DFT results

spin-polarised G₀W₀@r2SCAN run on beta-MnO2 (space group P42/mnm), start: r²SCAN finished: margin from the conduction edge up to the lowest empty d level by G0W0 from r2SCAN = 0.00 eV
spin-polarised G₀W₀@r2SCAN run on ilmenite-type NiMnO₃ (space group R3̄), start: r²SCAN finished: margin from the conduction edge up to the lowest empty d level by G0W0 from r2SCAN = 0.00 eV
spin-polarised G₀W₀@r2SCAN run on La₂TiVO₆ (space group P2₁/c), start: r²SCAN finished: margin from the conduction edge up to the lowest empty d level by G0W0 from r2SCAN = 0.00 eV
spin-polarised G₀W₀@r2SCAN run on VGa3Sb4 (space group P-43m), start: r²SCAN finished: margin from the conduction edge up to the lowest empty d level by G0W0 from r2SCAN = 0.08 eV
spin-polarised G₀W₀@r2SCAN run on VO (space group Pmmn), start: r²SCAN finished: margin from the conduction edge up to the lowest empty d level by G0W0 from r2SCAN = 0.00 eV
spin-polarised G₀W₀@r2SCAN run on MnFe₂TiO₆ (space group R3), start: r²SCAN finished: margin from the conduction edge up to the lowest empty d level by G0W0 from r2SCAN = 0.00 eV
spin-polarised G₀W₀@r2SCAN run on CuScO₃ (space group Pnma), start: r²SCAN finished: margin from the conduction edge up to the lowest empty d level by G0W0 from r2SCAN = 0.00 eV
spin-polarised G₀W₀@r2SCAN run on WBO₃ (space group R3̄c), start: r²SCAN finished: margin from the conduction edge up to the lowest empty d level by G0W0 from r2SCAN = 0.00 eV
spin-polarised G₀W₀@r2SCAN run on rhombohedral BiFeO₃, start: r²SCAN finished: margin from the conduction edge up to the lowest empty d level by G0W0 from r2SCAN = 0.00 eV